Computed values

crystal, space group, case, method, remark, result
alpha-quartz silica, #154, "complex of germanium on the silicon site and an oxygen vacancy, spin-1/2 center with charge +1 and roughly C1 symmetry", r2SCAN on HSE06 geometries, this charge is never the stable one, total net spin on germanium atoms 0.63 electrons; total net spin on oxygen atoms 0.35 electrons; total net spin on silicon atoms 0.02 electrons
hexagonal germanium dioxide, -, "hydrogen interstitial, spin-1/2 center with charge 0 and roughly C1 symmetry", HSE06, this charge is never the stable one, total net spin on germanium atoms 0.51 electrons; total net spin on hydrogen atoms 0.02 electrons; total net spin on oxygen atoms 0.47 electrons
silicon-I, -, "complex of a substitutional germanium dopant and a nitrogen interstitial, q = 0, S = 1/2, approximate Cs symmetry", PBEsol on HSE06 geometries, -, total net spin on germanium atoms 0.00 electrons; total net spin on nitrogen atoms 0.01 electrons; total net spin on silicon atoms 0.98 electrons
zinc-blende SiGe, #216, "complex of a germanium vacancy and a silicon vacancy, ordered alloy, q = -3, S = 1/2, approximately C1 symmetry", PBEsol on HSE06 geometries, sensitive to the k-mesh, total net spin on germanium atoms 0.55 electrons; total net spin on silicon atoms 0.45 electrons